DFT results

adsorbate-free Ru(0001) against model SiOCH (methylated a-SiO2, 2.8 Si-bound CH3 and 1.4 OH per square nanometre), initial uptake of bis(ethylcyclopentadienyl)ruthenium after the inhibitor methoxytrimethylsilane (100 Pa; a layer with a one-molecule gap in each cell wherever it stays), precursor supplied at 10 Pa | transition-state theory on optB88-vdW//r2SCAN+rVV10 (no better than guessing on published processes) (remark: r2SCAN+rVV10 missed its lab check on sticking probabilities; first steps on ideal surfaces, not a film's selectivity; one patch of a glass that a learned potential made; the slab may have a lower form; this approach missed its lab check on selectivity; uptake on Ru(0001) is rough; uptake on SiOCH may be too high) | log10 of the uptake rate on Ru(0001) over that on SiOCH (250 °C) 11.3 | log10 of the uptake rate on Ru(0001) over that on SiOCH (350 °C) 8.6